HSE06 ΔSCF predicts that an O atom (bonded to 2 Ga at 1.85 to 1.86 Å and 1 Hf at 2.12 Å; 0.1 Å into the GaAs from the interface) in a stack of HfO<sub>2</sub> on the Ga-terminated GaAs(001) surface (remark: atoms' shifts narrowly missed their lab check; one small model of the interface; includes this model's interface dipole) has an E<sub>B</sub> − ⟨E<sub>B</sub>⟩ for O 1s (average taken inside the amorphous HfO<sub>2</sub>) of -0.17 eV. r²SCAN ΔSCF gives an O atom (bonded to 1 Si at 1.61 Å and 1 Ru at 1.99 Å with an angle of 121°; 2.0 Å into the amorphous SiO2 from the electrode's outer plane) in a stack of amorphous SiO2 between Ru(0001) electrodes with 1.1 more O per nm² (remark: atoms' shifts narrowly missed their lab check; one small model of the interface; the shift's zero is unsure by a few tenths of an eV) a core-level shift (CLS) of O 1s from its mean binding energy in amorphous SiO<sub>2</sub> between 3 and 5.5 Å from the metal of -2.70 eV. HSE06 ΔSCF on r²SCAN geometries predicts that the W-vacancy pair (W<sub>In</sub>–V<sub>Zn</sub>) in monoclinic InGaZnO<sub>4</sub> (space group P2/m) (Ga and Zn ordered in rows, charge +1, on the In site with 6 O at 2.17 to 2.23 Å, atom: O with 1 W at 1.82 Å and 2 In at 2.24 to 2.28 Å, 1.8 Å from the defect) (remark: such values missed their lab check) has an O 1s binding energy shift with respect to the corresponding site in the pristine bulk of 1.13 eV and a ΔE<sub>B</sub>(O 1s) relative to the perfect-crystal O site average of 0.90 eV. LAK ΔSCF on r²SCAN geometries predicts that an O atom (bonded to 2 Si at 1.64 to 1.70 Å with an angle of 102°; 3.6 Å from the defect's centre; 3.2 Å into the amorphous SiO2 from the electrode's outer plane) at Cl on O's site (2.0 Å into the amorphous SiO2 from the electrode's outer plane) in a stack of metal-insulator-metal stack (amorphous SiO<sub>2</sub>, Mo(110) electrodes, O excess of 1.8 atoms/nm²) (remark: atoms' shifts narrowly missed their lab check; one small model of the interface; the stack has a lower, rebuilt form; includes a wider rearrangement of the stack; atoms move off their sites; the shift's zero is unsure by a few tenths of an eV) has an O 1s XPS peak shift toward higher binding energy relative to the mean line of defect-free a-SiO<sub>2</sub> at 3–5.5 Å from the metal of -1.55 eV. HSE06 ΔSCF on r²SCAN+rVV10 geometries predicts that an O atom (bonded to H and C, and to Si of the surface) of intact adsorbed iPrOH on dehydrated a-SiO<sub>2</sub> (strained, exposed Si sites, 1.4 free OH nm⁻²) (coverage 0.69 per nm²) (remark: not checked against measurements; one small patch, and a learned potential made the glass; the surface is metastable, as it has a lower form; at best metastable, as a reacted form is lower) has a core-level O 1s binding-energy shift (relative to O bonded to H and C in gaseous iPrOH) of 2.58 eV. PBEsol ΔSCF on HSE06 geometries predicts that an O atom (bonded to 2 Zr at 2.01 to 2.20 Å and 1 Hf at 2.11 Å; 3.0 Å from the defect's centre; 1.8 Å into the orthorhombic Hf0.5Zr0.5O2 from the interface) at an O vacancy (charge -1; spin moment 1 μB; 0.3 Å into the orthorhombic Hf0.5Zr0.5O2 from the interface) in a stack of orthorhombic Hf<sub>0.5</sub>Zr<sub>0.5</sub>O<sub>2</sub>(100) film on an amorphous SiO<sub>2</sub> substrate (remark: atoms' shifts narrowly missed their lab check; one small model of the interface; the alloy is an ordered stand-in; the mean of any spin-split line) has a change in the same atom's O 1s binding energy on introducing the defect of -0.19 eV. r²SCAN ΔSCF predicts that Al on Zr's site next to interstitial H in monoclinic ZrO2 (space group P21/c) (charge 0, atom: O with 1 H at 0.97 Å, 1 Al at 2.13 Å and 2 Zr at 2.32 Å, 1.0 Å from the defect) (remark: such values missed their lab check) has an O 1s binding energy shift with respect to the corresponding site in the pristine bulk of 1.97 eV, a ΔE<sub>B</sub>(O 1s) relative to the perfect-crystal O site average of 1.74 eV, an initial-state component of the oxygen 1s XPS chemical shift, referenced to the same crystallographic site in the defect-free host of 1.15 eV and a final-state contribution to the O 1s core-level shift relative to the same site in the perfect crystal of 0.82 eV. r²SCAN ΔSCF gives an O atom (neighbours Ga at 1.82 Å (which has 4 O), Ga at 1.87 Å (4 O), Zn at 2.01 Å (4 O); 2.41 Å from the defect) at interstitial H (charge -1; as H on metal; nearest metals Ga at 1.7 Å, Zn at 1.8 Å, Ga at 2.2 Å, Ga at 2.6 Å and In at 3.5 Å) in amorphous In-Ga-Zn oxide (In:Ga:Zn = 1:3:6) (remark: not checked against measurements; a learned potential made the glass; usually not the lowest form at this charge; without the cell's charged background, about 0.2 eV higher per unit of positive charge) an O 1s core-level binding energy shift relative to the O average in the defect-free film of 0.13 eV. PBEsol ΔSCF on HSE06 geometries gives an O atom (bonded to 3 Al at 1.79 to 1.91 Å; 1.1 Å into the amorphous Al2O3 from the SiO2/Al2O3 interface nearest the channel's lower face) in a stack of Al2O3/SiO2 on Si(001) (remark: atoms' shifts narrowly missed their lab check; one small model of the interface; includes this model's interface dipole) an O 1s CLS (ref. mean BE inside a-SiO<sub>2</sub> on the upper channel surface) of -1.14 eV, an O 1s initial-state shift with respect to the average binding energy in the interior of the amorphous SiO<sub>2</sub> on top of the channel of -0.69 eV and a screening term in ΔE<sub>B</sub>(O 1s), with zero at the interior mean of the a-SiO<sub>2</sub> film on the top surface of the channel of -0.45 eV. PBEsol ΔSCF on r²SCAN+rVV10 geometries gives an O atom (bonded to Ru) of intact adsorbed RuO4 on Ir(111)-(2×2)-O (θ = 1/4, fcc sites) (coverage 0.98 per nm²) (remark: not checked against measurements; a bond of the surface opens) an O 1s BE shift (after adding the work function of the surface without adsorbates, reference: O attached to Ru in RuO<sub>4</sub> vapor) of -4.13 eV. r²SCAN ΔSCF predicts that an O atom (of a hydroxyl; neighbours Zn at 1.94 Å (which has 4 O), Zn at 2.10 Å (5 O), In at 2.21 Å (5 O); H at 1.060 Å; 1.06 Å from the defect) at interstitial H (charge -1; as a hydroxyl; nearest metals Zn at 2.1 Å, Zn at 2.3 Å, Ga at 2.3 Å, In at 2.7 Å and In at 3.0 Å) in amorphous In-Ga-Zn oxide (In:Ga:Zn = 2:1:1) (remark: a learned potential made the glass; it may ionize in a larger cell; metals trap two of the electrons, and in HSE06 such forms are almost never as stable as charge +1; without the cell's charged background, about 0.2 eV higher per unit of positive charge) has an O 1s core-level binding energy shift relative to the O average in the defect-free film of 0.13 eV. r²SCAN ΔSCF predicts that an O atom (neighbours Zn at 1.93 Å (which has 5 O), Zn at 1.95 Å (4 O), Zn at 1.97 Å (4 O)) in amorphous InGaZnO_x (In/Ga/Zn molar ratio 2/1/2) (defect-free, quenched sample 4) (remark: not checked against measurements; a learned potential made the glass) has an O 1s core-level binding energy shift relative to the O average in the defect-free film of 0.02 eV. HSE06 ΔSCF on r²SCAN+rVV10 geometries gives an O atom (in C3H6O2; bonded to C, and to Si of the surface) of reacted EtCOOH (inserted into a surface Si-Si bond) on (OH + H)/Si(100)-(2×1) (one pair per dimer, all OH on one side of the row) (coverage 0.85 per nm²) (remark: not checked against measurements; other products may be lower) a core-level O 1s binding-energy shift (relative to O bonded to C in gaseous EtCOOH) of -1.75 eV. HSE06 ΔSCF predicts that an O atom (bonded to 2 Si at 1.61 to 1.62 Å with an angle of 137°; 5.6 Å into the amorphous SiO2 from the interface at the C face (000-1) of 4H-SiC) in a stack of atomistic model 2 of SiO<sub>2</sub> on the basal planes of 4H-SiC (remark: atoms' shifts narrowly missed their lab check; one small model of the interface) has an E<sub>B</sub> − ⟨E<sub>B</sub>⟩ for O 1s (average taken inside the amorphous SiO<sub>2</sub>) of -0.05 eV. r²SCAN ΔSCF predicts that the Al-vacancy pair (Al<sub>Zr</sub>–V<sub>O</sub>) in monoclinic HfZrO<sub>4</sub> (space group Pc) (polar orthorhombic phase, Hf and Zr in alternate (001) planes, charge +1, on the O site with 2 Zr at 2.04 to 2.16 Å and 1 Hf at 2.13 Å, atom: O with 1 Al at 1.90 Å, 1 Zr at 2.10 Å and 1 Hf at 2.19 Å, 1.9 Å from the defect) (remark: such values missed their lab check) has an O 1s binding energy shift with respect to the corresponding site in the pristine bulk of 0.42 eV, a ΔE<sub>B</sub>(O 1s) relative to the perfect-crystal O site average of 0.20 eV, an initial-state component of the oxygen 1s XPS chemical shift, referenced to the same crystallographic site in the defect-free host of 0.33 eV and a final-state contribution to the O 1s core-level shift relative to the same site in the perfect crystal of 0.09 eV. HSE06 ΔSCF on r²SCAN geometries gives an O atom (of a hydroxyl; neighbours Zn at 2.08 Å (which has 4 O), Zn at 2.09 Å (4 O), In at 2.32 Å (5 O); H at 0.974 Å; 0.97 Å from the defect) at an O vacancy holding two H (charge +2; as one H on metal and a hydroxyl; the missing O was bonded to 3 In and 1 Zn; nearest metals Zn at 2.1 Å, In at 2.1 Å, In at 2.2 Å, In at 2.7 Å and Zn at 2.8 Å) in amorphous indium zinc oxide with an atomic In:Zn ratio of 1:3 (remark: a learned potential made the glass; without the cell's charged background, about 0.2 eV higher per unit of positive charge) an O 1s core-level binding energy shift relative to the O average in the defect-free film of 1.58 eV. PBEsol ΔSCF on r²SCAN+rVV10 geometries gives an O atom (in OH; bonded to H, and to 2 Hf of the surface) of reacted acetic acid (split into C2H3O (on Hf and O) and OH (on Hf)) on bare, unpassivated (001) surface of the monoclinic polymorph of HfO<sub>2</sub> (coverage 0.95 per nm²) (remark: not checked against measurements; the surface is metastable, as it has a lower form; other products may be lower) a XPS chemical shift of O 1s vs. O bonded to H and C in the free AcOH molecule of -2.95 eV. PBEsol ΔSCF on HSE06 geometries gives an O atom (bonded to 2 Si at 1.63 to 1.64 Å with an angle of 142°; 3.2 Å from the defect's centre; 1.7 Å into the amorphous SiO2 from the interface) at a Si dangling bond (backed by three Si, a model of the Pb1 centre) (charge 0; spin moment 1 μB; 0.6 Å into the Si from the interface) in a stack of nitrided SiO<sub>2</sub> film on the Si(001) substrate (remark: atoms' shifts narrowly missed their lab check; one small model of the interface; the mean of any spin-split line) a change in the same atom's O 1s binding energy on introducing the defect of -0.05 eV. HSE06 ΔSCF predicts that an O atom (bonded to 3 Hf at 2.00 to 2.08 Å; 2.4 Å from the defect's centre; 5.1 Å into the amorphous HfO2 from the interface) at an O vacancy (charge 0; 5.5 Å into the amorphous HfO2 from the interface) in a stack of bilayer of a-HfO<sub>2</sub> on top of a-SiO<sub>2</sub> (remark: atoms' shifts narrowly missed their lab check; one small model of the interface) has a change in the same atom's O 1s binding energy on introducing the defect of 0.11 eV. HSE06 ΔSCF on r²SCAN geometries gives an O atom (of a hydroxyl; neighbours Zn at 2.13 Å (which has 4 O), In at 2.17 Å (5 O), In at 2.39 Å (5 O); H at 1.018 Å; 1.02 Å from the defect) at interstitial H (charge +1; as a hydroxyl; nearest metals In at 2.5 Å, Zn at 2.5 Å, In at 2.7 Å, In at 2.7 Å and Zn at 2.7 Å) in amorphous InGaZnO_x (In/Ga/Zn molar ratio 1/1/2) (remark: a learned potential made the glass; without the cell's charged background, about 0.2 eV higher per unit of positive charge) an O 1s core-level binding energy shift relative to the O average in the defect-free film of 1.42 eV. PBEsol ΔSCF on HSE06 geometries gives an O atom (bonded to 1 H at 0.98 Å, 1 Si at 1.68 Å and 1 Ga at 1.92 Å; bonded to the added H; 2.9 Å into the amorphous SiO2 from the interface at the N face (000-1) of GaN) at interstitial H (charge +1; 3.6 Å into the amorphous SiO2 from the interface at the N face (000-1) of GaN) in a stack of polar-oriented GaN with SiO<sub>2</sub> overlayers (remark: atoms' shifts narrowly missed their lab check; one small model of the interface) a change in the same atom's O 1s binding energy on introducing the defect of 3.31 eV, an O 1s binding-energy shift excluding final-state screening, vs. the same atom with no defect of 2.86 eV and a core-hole screening contribution to the O 1s shift with respect to the same atom in the absence of the defect of 0.45 eV. r²SCAN ΔSCF on HSE06 geometries predicts that an O atom (bonded to 3 Al at 1.81 to 1.90 Å; 5.2 Å into the amorphous Al2O3 from the interface) in a stack of Al<sub>2</sub>O<sub>3</sub> on the Ga-terminated GaAs(001) surface (remark: atoms' shifts narrowly missed their lab check; one small model of the interface) has an E<sub>B</sub> − ⟨E<sub>B</sub>⟩ for O 1s (average taken inside the amorphous Al<sub>2</sub>O<sub>3</sub>) of -0.51 eV. PBEsol ΔSCF on r²SCAN+rVV10 geometries gives an O atom (bonded to H and C, and to Al of the surface) of intact adsorbed iPrOH on bare (10-10) face of AlN (coverage 1.08 per nm²) (remark: not checked against measurements; at best metastable, as a reacted form is lower) a core-level O 1s binding-energy shift (relative to O bonded to H and C in gaseous iPrOH) of 0.88 eV. RPBE ΔSCF on r²SCAN+rVV10 geometries gives an O atom (bonded to 2 O) of intact adsorbed O3 on Cu(111) (clean surface) (coverage 1.14 per nm²) (remark: not checked against measurements; at best metastable, as a reacted form is lower) a core-level O 1s binding-energy shift (relative to O bonded to 2 O in gaseous O3, after adding the adsorbate-free surface's work function) of -10.20 eV.